DFT results

compound	space group	method	bulk modulus [GPa]
Ca4HgO5	I4/m	MACE-MPA-0 (machine-learned potential)	100